HSE06 on r²SCAN geometries gives an O atom (bonded to 1 Ga and 2 Zn at 1.82 to 1.93 Å) in amorphous InGaZnO_x (In/Ga/Zn molar ratio 1/3/6) (defect-free, quenched sample 6) (remark: such values missed their lab check; a learned potential made the glass) a ¹⁷O quadrupole coupling constant (C_Q) of 5.00 MHz.

r²SCAN gives an O atom (bonded to 3 In and 2 Zn; 2.87 Å from the defect) at an O vacancy (charge 0; the missing O was bonded to 1 In, 1 Ga and 2 Zn; nearest metals Ga at 1.4 Å, Zn at 1.6 Å, Zn at 1.7 Å, In at 2.7 Å and Zn at 3.3 Å) in amorphous InGaZnO_x (In/Ga/Zn molar ratio 5/1/6) (remark: such values missed their lab check; a learned potential made the glass) a ¹⁷O quadrupole coupling constant (C_Q) of 3.08 MHz and a quadrupolar asymmetry of 0.23.